Simulation summary

HSE06 on r²SCAN geometries gives an O atom (bonded to 2 In and 2 Zn at 2.00 to 2.25 Å) in melt-quenched amorphous InGaZnO4 (quench rate 3 K/ps) (sample 4, generated by quenching, no defect introduced) (remark: such values missed their lab check; a learned potential made the glass) a nuclear quadrupole coupling constant C_Q of ¹⁷O of 1.97 MHz.